Calculated properties

Formula & Case & Theory & Remark & ¹¹⁵In NQCC (C_Q) [MHz] \\
\hline
amorphous-phase InGaZnO4 & In atom (bonded to 5 O at 2.05 to 2.30 Å), pristine, quenched model 4 & HSE06 on r2SCAN geometries & such values missed their lab check, which had only other elements; a learned potential made the glass; the sign means little, as η is near 1 & 253 \\